HSE06 gives tetragonal La3Pd2Si2N3 in I4/mmm a DOS within ~0.4 eV of E_F of 0.275 states/eV per atom.
PBEsol predicts that Co2Pd4NiPt in Pm has a DOS within ~0.4 eV of E_F of 1.200 states/eV per atom, a spin polarisation in the vicinity of the Fermi level of -43.64 % and a largest local spin magnetic moment μ_spin of 1.950 μB.
rev-vdW-DF2 gives a neutral palladium vacancy (V_Pd) (9-fold site) in triclinic SrPd2Bi2 in P-1 (30-site supercell) a DOS within ~0.4 eV of E_F of 0.500 states/eV per atom.
PBEsol predicts that monoclinic Sc7WSi16 in C2 (pair in the middle configuration) has a DOS within ~0.4 eV of E_F of 0.319 states/eV per atom and a defect–defect interaction energy (negative if attractive) of 0.151 eV.
LDA gives orthorhombic Ba2Ag3In4Ga in C222 a DOS within ~0.4 eV of E_F of 0.554 states/eV per atom.
AM05 predicts that monoclinic Pd2Au2Cu in C2/m (remark: doubtful: the average over energy may be far from the value at the Fermi level itself, and can even change the other way) has a DOS within ~0.4 eV of E_F of 0.540 states/eV per atom.
PBEsol gives a neutral indium vacancy (V_In) in trigonal La6In2Al in P31m (27-site supercell) a DOS within ~0.4 eV of E_F of 1.295 states/eV per atom.
PBEsol predicts that Hf5Ru4Zn in P4/mmm has a DOS within ~0.4 eV of E_F of 0.328 states/eV per atom.
PBEsol gives V12Cr2FeRu in I4/mmm a DOS within ~0.4 eV of E_F of 1.058 states/eV per atom and an alloy formation enthalpy from the P4/mmm parent compounds V6CrRu and V6CrFe of 1.994 meV atom⁻¹.
HSEsol predicts that a neutral cobalt vacancy (V_Co) in tetragonal ZrWCoSi2 in I-4m2 (25-site supercell) has a DOS within ~0.4 eV of E_F of 0.408 states/eV per atom, a spin polarisation in the vicinity of the Fermi level of 9.32 %, a M_tot per cell of 9.359 μB and a largest local spin magnetic moment μ_spin of 1.827 μB.
mBEEF gives a neutral copper vacancy (V_Cu) in tetragonal La2AuCu2 in P4/mbm (30-site supercell) a DOS within ~0.4 eV of E_F of 0.772 states/eV per atom.
r2SCAN+SOC predicts that a cadmium dopant on a gallium site (Cd_Ga) in rhombohedral Sc4Ru2GaSn in R-3m (1 in every 4 substituted) has a DOS within ~0.4 eV of E_F of 0.484 states/eV per atom.
PBEsol predicts that a phosphorus dopant on a sulfur site (P_S) (5-fold site) in triclinic In3S4 in P-1 (1 in every 20 substituted) has a DOS within ~0.4 eV of E_F of 0.195 states/eV per atom.
r2SCAN gives MoRh6Ge in P4/mmm a DOS within ~0.4 eV of E_F of 0.649 states/eV per atom.
HSE06 predicts that monoclinic Ca6Ti11SbO24 in Cm has a DOS within ~0.4 eV of E_F of 0.243 states/eV per atom.
r2SCAN predicts that neutral antisite copper on the tin sublattice (Cu_Sn) (site 1 of 2) in orthorhombic Ag2Cu3NiSn2 in Pmm2 (32-site supercell) has a DOS within ~0.4 eV of E_F of 0.372 states/eV per atom.